detailed balance with unit sticking on r2SCAN+rVV10//rev-vdW-DF2 run on AlH2(Me-amd) adsorbed on Al-terminated θ-CuAl2(001), Me-amd: N,N'-dimethylacetamidinate (remark: the same calculation in rev-vdW-DF2 missed its lab check on binding energies) finished: base-10 logarithm of the desorption rate constant in s⁻¹ at 200 °C = -5.7, base-10 logarithm of the desorption rate constant in s⁻¹ at 300 °C = -1.0, base-10 logarithm of the desorption rate constant in s⁻¹ at 400 °C = 2.3
r2SCAN run on vacant Ga site with added H near the interface between amorphous HfO2 and the amorphous InGa3Zn2O8 beneath it, d_int = 3.0 Å (in a-InGa3Zn2O8, from interface #1) (remark: one site in one model; includes a wider rearrangement of the stack; not checked against measurements) finished: EB, positive when bound, relative to interstitial H 4.9 Å deep in amorphous InGa3Zn2O8, EF = E_CBM of amorphous InGa3Zn2O8 = 0.71 eV
PBE0-D3(BJ)//ωB97X-D3(BJ) run on formation of the CHF2CFCF3⁺/H⁻ ion pair in electron collisions with free CF3CHFCHF2 molecules, parent molecule: 1,1,1,2,3,3-hexafluoropropane (remark: not checked against measurements) finished: thermochemical reaction threshold ΔE(0 K) = 13.29 eV
harmonic transition-state theory on r2SCAN+rVV10//rev-vdW-DF2 run on the reaction CHCCCHCHC* → CCHCHC* + CHC* on Ir(211) precovered with 5.5 O per nm², 1.09 nm² cell (remark: the same calculation in rev-vdW-DF2 missed its lab check on clean surfaces' barriers; the barrier may be far too high, as the top wasn't joined to the reactant; no saddle, as the path falls straight to the products) finished: log10 of the forward rate coefficient in s⁻¹ at 200 °C = 0.0, log10 of the forward rate coefficient in s⁻¹ at 300 °C = 2.2, log10 of the forward rate coefficient in s⁻¹ at 400 °C = 3.8, common logarithm of the rate constant of the back reaction in s⁻¹ per site, at 300 °C and unit coverages = -5.6
ωB97M-V//ωB97X-D3(BJ) run on gaseous GaEtCl⁻, anion of: chloro(ethyl)gallium finished: ground-state multiplicity = 1
transition-state theory on ωB97M-V//r2SCAN+rVV10 run on amorphous SiO2 film surface with an areal OH density of 4.1/nm², reaction O-[C3H9Si]* + HfCp(NMe2)3 → O-Hf(C5H5)(NMe2)2* + [C3H9Si]NMe2 (HfCp(NMe2)3 = (cyclopentadienyl)tris(dimethylamido)hafnium) at a full inhibitor layer of (dimethylamino)trimethylsilane (bound by SiMe3(NMe2) + H* → SiC3H9* + C2H7N; 2.8 per nm²), cell footprint 1.45 nm², gas pressure set to 10 Pa (remark: not checked against measurements; an unconfirmed saddle; one patch of a glass that a learned potential made; the slab has a lower form; with estimated vibrations) finished: base-10 logarithm of the per-site net rate in s⁻¹ at 150 °C, assuming no competing reactions = -28.0, base-10 logarithm of the per-site net rate in s⁻¹ at 250 °C, assuming no competing reactions = -23.7, base-10 logarithm of the per-site net rate in s⁻¹ at 350 °C, assuming no competing reactions = -20.7
HSE06 on r2SCAN geometries run on Si3Ge (P-4m2) with 4.17% P occupancy of the Si sites (dopant density 1.5×10²¹ cm⁻³), ordered alloy, periodic array of neutral dopants, site beside 4 Si, at the undoped r2SCAN lattice, site symmetry -42m, no spin-orbit coupling (remark: not checked against measurements; another form is close in energy, and other methods may prefer it) finished: band velocity at EF normalised to the undoped value after correction for band folding by the dopant array = 0.98, unfolded-band spectral weight at kF = 96 %, P contribution to the band at the Fermi level = 5.0 %, Fermi-surface band character from the original atom on the dopant site, before substitution = 2.1 %
PBEsol run on non-polar orthorhombic (Pbcn) ZrO2 with Sn on 37.5% of the cation sites, stress-free, one quasi-random Zr20Sn12O64 cell (remark: not checked against measurements; the monoclinic phase is strongly distorted) finished: energy relative to the monoclinic phase = 20.8 meV per formula unit
r2SCAN+rVV10 run on β-Si3N4(0001) with 6.0 × 10¹⁴ NH2/cm² and 6.0 × 10¹⁴ NH/cm², etch step (*N)2(*NH)Ge(NH2) + HF(g) → (*N)2(*NH)GeF + NH3(g) (HF replacing NH2; Ge in place of the reacting Si atom), in-plane cell area of 1.50 nm² (remark: the saddle covers only a later part of the step; charges from the smooth valence density) finished: Bader charge on the reacting Ge in the TS = 2.26 e, Bader charge on the reacting N in the TS = -1.26 e, Bader charge on the reacting F in the TS = -0.76 e, Bader charge on the reacting H in the TS = 0.42 e
PBE0-D3(BJ)/SMD//B3LYP-D4 run on reaction in water in which H2O2, acting with HCl, oxidizes the Ge–Si bond of GeH2(SiH3)-SiH3 (a molecular model of SiGe), one-step oxidation by 1 molar preassociated etchant with 3 added explicit waters (remark: this method missed its lab check) finished: G(reactant complex) − G(separated reactants) at 25 °C = 30.1 kJ mol⁻¹, Gibbs energy of the transition state relative to the separated reactants (Ge-O forms, Si-O forms, Ge-Si breaks, O-O breaks and H transfer, 25 °C) = 123.4 kJ/mol, G_rel of the product complex (25 °C, reference: infinitely separated reactants) = -400.8 kJ mol⁻¹
rev-vdW-DF2 run on reaction CCC* → C2* + C* on Si-terminated TiSi(210) (axes b < c < a) (remark: this method missed its lab check; the surface itself rearranges) finished: activation energy from the adsorbed reactant = 2.01 eV
r2SCAN+rVV10 run on bis(N,N'-diisopropylacetamidinato)iron adsorbed on hydroxylated α-Al2O3(0001), with 15.3 bridging OH per nm², 0.73 intact molecules per nm² finished: d_min(C_ads···H_surf), nonbonded = 2.39 Å, maximum adsorption-induced Fe–N bond length change = 0.017 Å
ωB97M-V//r2SCAN+rVV10 run on Si(111) capped by a monolayer of F, one on each topmost Si, etch step (*Si)SiF3 + HF(g) → *SiH + SiF4(g) (HF breaking the last Si-Si back bond; once the site has reacted with 2 F2), cell area 1.15 nm² (remark: not checked against measurements; an adsorbed atom starts beneath the surface) finished: binding energy of the reactant on the surface before reaction (negative if bound) = -0.27 eV, energy of reaction between the separated reactants and the separated products = -1.94 eV, reaction energy to the adsorbed products, referenced to the separated reactants, excluding desorption = -2.26 eV, energy of the desorbed gaseous product relative to its adsorbed state = 0.32 eV
RPBE//rev-vdW-DF2 run on formation of MoCl* and NH3* from Mo(NH3)Cl* on the Mo/N-terminated (001) facet of β-phase Mo2N finished: activation energy from the adsorbed reactant = 0.97 eV
PBE0-D3(BJ)/SMD//B3LYP-D4 run on reaction of the F⁻ anion with the silicon nitride model compound Si(NH2)2F-NHSiH3 to break the Si–N bond under aqueous conditions, plus 3 explicit H2O, etchant conc. 1 M, proceeding associatively (remark: this method missed its lab check; the change with temperature is unreliable; ωB97M-V's Si-N barriers are far below those from measured etch rates) finished: log10 of the per-bond transition state theory rate in s⁻¹ at 80 °C in 1 M etchant = 0.2
r2SCAN run on a-InGaZnO (In:Ga:Zn = 3:1:2), In atom (neighbours O at 2.09, 2.12, 2.15, 2.16 and 2.16 Å; nearest metal In at 3.17 Å; 5.38 Å from the defect) at an O vacancy (charge +1; the missing O was bonded to 1 In, 2 Ga and 1 Zn; nearest metals In at 1.8 Å, Ga at 2.1 Å, Zn at 2.1 Å, Ga at 2.2 Å and In at 3.8 Å) (remark: a learned potential made the glass; it may ionize in a larger cell; this form is never the stable one in HSE06) finished: s-orbital spin population in the atom's PAW sphere = 0.004 electrons, spin-up minus spin-down p occupancy of the atom's PAW sphere = 0.001 electrons, d component of the site-projected spin magnetisation (PAW sphere) = 0.000 electrons
scalar-relativistic r2SCAN run on single gas-phase pair of neutral Ni and Mo atoms, different orbitals for different spins, lowest state found finished: net number of unpaired spins at a separation of 1.2 Å = 4, net number of unpaired spins at a separation of 1.3 Å = 4, net number of unpaired spins at a separation of 1.4 Å = 4, net number of unpaired spins at a separation of 1.5 Å = 4, net number of unpaired spins at a separation of 1.6 Å = 4, net number of unpaired spins at a separation of 1.8 Å = 4
scalar-relativistic LDA run on an isolated pair of neutral Si and Kr atoms, lowest electronic state found, relative to the separate atoms (remark: not checked against measurements) finished: interatomic potential energy U(r) at r = 0.5 Å = 1037.5 eV, interatomic potential energy U(r) at r = 0.6 Å = 587.5 eV, interatomic potential energy U(r) at r = 0.7 Å = 349.9 eV, interatomic potential energy U(r) at r = 0.8 Å = 224.0 eV, interatomic potential energy U(r) at r = 0.9 Å = 150.6 eV, interatomic potential energy U(r) at r = 1 Å = 103.6 eV
r2SCAN+rVV10 run on tetragonal (P42/nmc) HfO2 with Y on 6.25% of the cation sites, Sc on 6.25% of the cation sites and compensating vacancies on 3.12% of the O sites, stress-free, one quasi-random Hf28Y2Sc2O62 cell (remark: the tetragonal cell is distorted, and is tetragonal only on average) finished: average QTAIM atomic charge of Y = 2.26 e, average QTAIM atomic charge of Hf = 2.73 e, average QTAIM atomic charge of Sc = 2.13 e, average QTAIM atomic charge of O = -1.37 e
transition-state theory on optB88-vdW//r2SCAN+rVV10 run on 4H-SiC(0001):H (one Si–H bond per topmost Si), tetrakis(dimethylamido)hafnium adsorbed, cell footprint 0.98 nm², gas pressure set to 10 Pa (remark: not checked against measurements; on the hexagonally stacked one of this polytype's two terraces) finished: log10 θeq of the intact molecule at 250 °C, neglecting reactions = -8.0
transition-state theory on optB88-vdW//r2SCAN+rVV10 run on clean Cu(111), reaction [C6H6N]* + TaCl5 → Cl* + [C6H6N]TaCl4 at a full inhibitor layer of aniline (bound by aniline → C6H6N* + ½ H2; 5.4 per nm²), less one molecule per cell,, cell footprint 1.48 nm², gas pressure set to 10 Pa (remark: not checked against measurements; a higher saddle may lie on the way; a lower path may exist; an unconfirmed saddle; with estimated vibrations) finished: kB T² d ln k/dT for the reaction from the adsorbed state at 400 °C = 2.45 eV, log10 of the rate constant from the adsorbed state in s⁻¹ at 400 °C = -5.5, log10 of the reactive sticking probability at 400 °C = -18.7
r2SCAN+rVV10 run on free-standing (101) slab of polar orthorhombic (Pca21) Hf0.5Zr0.5O2 with 8 cation layers, Ps along c, interleaved Hf and Zr atomic layers, double-sided H2O adsorption, 4 per side per 37 Å² cell (remark: not checked against measurements; it may have no barrier to the lower form; only metastable) finished: mean Bader charge of H2O bound to no cations (at the polarization's negative face) = -0.01 e, avg. H2O–cation bond length (H2O bound to 1 cation, negative polar face) = 2.26 Å, average Bader charge qB of H2O attached to 1 cation on the negatively polarised face = -0.01 e
B2GP-PLYP-D3(BJ)//ωB97X-D3(BJ) run on the gas-phase dissociative electron attachment e⁻ + Zr(MeCp)2Me → Zr(MeCp)2 + CH3⁻ (remark: not checked against measurements) finished: thermochemical reaction threshold ΔE(0 K) = 3.05 eV
HSE06 (relaxed in HSE06) run on F on O's site in amorphous In-Ga-Zn oxide (In:Ga:Zn = 1:2:1), at an O site originally bonded to Zn at 1.99 Å, In at 2.16 Å, Ga at 2.18 Å, In at 2.23 Å (remark: a learned potential made the glass; not checked against measurements; one site in one model) finished: energy change on filling the oxygen vacancy from ½F2 (charge 0 before and +1 after, Fermi level at the conduction band edge, negative if favourable) = -4.55 eV, energy change on filling the oxygen vacancy from ½F2 (charge +2 before and +1 after, Fermi level at the conduction band edge, negative if favourable) = -5.40 eV
CCSD(T)//ωB97X-D3(BJ) run on gas-phase dissociation InCl(OMe) → In(OMe) + Cl (remark: not checked against measurements) finished: ΔE_diss(0 K) = 1.91 eV
LAK run on BaZn2Sn2 (#129), relaxed using the r2SCAN functional finished: ρλ along the a axis at constant λ = 17.9 ×10⁻¹⁶ Ω m², resistivity–mean free path product for transport along c, constant-λ approximation = 104 ×10⁻¹⁶ Ω m², resistivity times electron mean free path (same λ for all states, from the directional mean of the conductivity) = 24.7 ×10⁻¹⁶ Ω m²
ωB97M-V//ωB97X-D3(BJ) run on gas-phase dissociative ionization e⁻ + RuCpMe → RuCp + CH3⁺ + 2 e⁻ (remark: not checked against measurements) finished: thermochemical reaction threshold ΔE(0 K) = 12.61 eV
r2SCAN+rVV10 run on Zn/Hf co-substituted wurtzite AlN with cation-site fractions of 16.7% Zn and 16.7% Hf, film orientation (0001), -3% biaxial strain, Al32Zn8Hf8N48 simulation cell, one quasi-random structure finished: volume/cation = 21.82 Å³, c/a ratio = 1.664, ⟨u⟩ = 0.3749, average in-plane stress (positive = tensile, negative = compressive) = -11.6 GPa
HISS run on chlorine incorporated in place of oxygen in an amorphous In-Zn-O network (In-to-Zn ratio of 1 to 2), O site originally coordinated by three Zn at 1.92, 1.99 and 2.08 Å and one In at 2.10 Å (remark: a learned potential made the glass; not checked against measurements; one site in one model; the ion has left its site, so it's more like an interstitial near a neutral vacancy) finished: (−1/+1) level's depth below the conduction band minimum = -1.31 eV
rev-vdW-DF2 run on H-elimination step cyclo[CH2CH2CH2CHCH]* → cyclo[CH2CH2CHCHCH]* + H* on an Co(0001) slab finished: dTS(C-H), breaking bond = 1.51 Å, absolute value of the transition-state imaginary frequency, frozen slab = 852 1/cm, net adsorbate charge at the transition state from Bader analysis = -0.42 e, E_ZPE(TS) − E_ZPE(IS) = -0.16 eV
ωB97M-V//ωB97X-D3(BJ) run on gas-phase reaction RuO4 + HOSiH2OSiH2OH → RuO3(OSiH2OSiH2OH)(OH), path: proton relay through the neighboring OH; second reactant: a molecular model of a pair of neighbouring silanols; surface modeled: silica (remark: not checked against measurements; the direct proton transfer may be lower) finished: activation enthalpy ΔH‡ at 298 K for the singlet pathway from isolated reactants = 126.3 kJ mol⁻¹
r2SCAN ΔSCF on r2SCAN+rVV10 geometries run on bare RuAl (110) substrate, Al atom (bonded to O and 2 C, and to 2 Ru of the surface) of intact adsorbed AlMe2(OiPr), areal coverage of 1.00 per square nanometer (remark: its lab check passed, but had no case like this; its calibration, in a metal, may not carry over; at best metastable, as a reacted form is lower) finished: Al 2p3/2 XPS peak position on a Fermi-referenced binding-energy scale calibrated with one measured line = 72.71 eV